Computed values

formula & system & functional & remark & migration barrier of the pair of substitutional Bi and a vacancy on Rh sites (along [-101]) [eV] & migration barrier of the pair of substitutional Bi and a vacancy on Rh sites (along [1-21]) [eV] \\
\hline
Bi diffusion along the coincidence interface between Rh (111) and the O-terminated (0001) face of α-quartz SiO$_{2}$ & 13:4 supercell match, relative rotation 13.9°, with the strain (-1.5% and -1.5%) applied to SiO$_{2}$ & GGA-PBEsol & the same calculation in r2SCAN missed its lab check; an idealized interface & 2.84 & 2.84 \\